First-principles data

compound & space group & case & method & density of states within about 0.4 eV of the Fermi level [states/eV per atom] \\
\hline
Pd₃PtCa₂Si₄ & C222, No. 21 & Al on the Si site (AlSi) (site 3 of 3), 1 in 12 & r2SCAN & 0.414 \\
Ga₅ZnO₈ & I4̄m2, No. 119 & - & PBEsol+U & 0.081 \\
Au₂ScMgSi₂ & Amm2, No. 38 & Ge on the Si site (GeSi), 1 in 8 & r2SCAN+SOC & 0.295 \\
Ta7NbN4 & P3m1 & - & PBEsol & 0.393 \\